Computed values

We ran HSE06 on r2SCAN geometries on a Ga atom (bonded to 4 O; 2.80 Å from the defect) at interstitial H (charge -1; as a hydroxyl; nearest metals Ga at 2.5 Å, Ga at 2.6 Å, In at 2.8 Å, Ga at 2.8 Å and Ga at 3.6 Å) in amorphous In-Ga-Zn oxide (In:Ga:Zn = 1:4:1) (remark: such values missed their lab check; a learned potential made the glass; metals trap two of the electrons, and in HSE06 such forms are almost never as stable as charge +1) and found that its nuclear quadrupole coupling constant C_Q of ⁷¹Ga is 14.6 MHz.